| compound | symmetry | case | method | remark | result |
|---|---|---|---|---|---|
| GeSb2SeTe3 | - | 2D sheet, both in-plane lattice constants changed by +4% | PBE+D2 | doubtful | ionization energy 4.74 eV |
| ordered As0.5Sb0.5Ta0.25Nb0.75Ge | #107 | - | SevenNet-l3i5 (machine-learned potential) | - | second-order elastic constant C44 70.61 GPa; VRH Poisson's ratio 0.318; longitudinal wave velocity of the polycrystalline aggregate 5.253 km s⁻¹; isotropic aggregate VS 2.716 km s⁻¹; ΘD (elastic) 342.7 K |
| NaLaZr2O6 | P4/mmm | - | DFT-PBEsol | doubtful | reciprocal of the direction-averaged inverse hole effective mass 1.418 m_e |
| NiAgAl2 | #160 | (0001)-plane biaxial strain: -3% | DFT-PBEsol | - | electronic density of states near the Fermi level (within about 0.2 eV) 0.440 states/eV per atom; mean carrier speed at the Fermi energy 5.424 10⁵ m/s; mean in-plane stress σ∥ (positive = tensile) -7.761 GPa |
| ordered Zr0.5Ti0.5SnSe4 | #10 | - | DFT-PBEsol | - | electronic density of states near the Fermi level (within about 0.4 eV) 0.324 states/eV per atom |
| BaSnHf2O6 | #25 | (001)-plane biaxial strain: +0.8% | GLLB-SC | - | average electron effective mass 0.85 m_e |
| ordered Hf0.5Zr0.5Ge0.5Sn0.5O4 | #82 | - | SevenNet-0 (machine-learned potential) | - | lowest zone-centre optic mode frequency (negative when imaginary) 49.65 cm^-1 |
| La4Zr3O12 | #148 | - | DFT-PBEsol | without LO-TO splitting | top zone-centre optical mode 735 cm^-1 |
| Hf3VO8 | #38 | - | PET-OMat-S (machine-learned potential) | without LO-TO splitting | top zone-centre optical mode 708 cm^-1 |
| CeAgCuGe2 | #119 | (001)-plane biaxial strain: +1% | DFT-PBEsol | doubtful | electronic density of states near the Fermi level (within about 0.2 eV) 1.423 states/eV per atom; spin polarization near the Fermi level 76.48 % |
| TiMoAl4 | Amm2 | - | DFT-PBEsol | - | volume 15.2 Å³/atom |
| ordered GaP0.875As0.125 | #216 | (111)-plane biaxial strain: +1.5% | HSE06@PBE | - | calculated direct band gap 1.853 eV |
| theta-Al2O3 | - | -1% uniaxial strain parallel to [001] | mBJ | - | average electron effective mass 0.43 m_e |
| PtCu3Sn4 | #10 | (010)-plane biaxial strain: -2% | DFT-PBE | - | mean in-plane stress σ∥ (positive = tensile) -2.546 GPa |
| cristobalite-like BPO4 | - | (001) plane strained biaxially by -3%, remaining dimensions unchanged | DFT-PBE | - | mean nearest-neighbour distance 1.480 Å; minimum first-shell coordination distance d_min of O 1.468 Å; first-shell O bond distance (max.) 1.540 Å |
| Ru4Ir | #8 | -3% uniaxial strain parallel to [010] | DFT-PBEsol | - | volume 13.2 Å³/atom |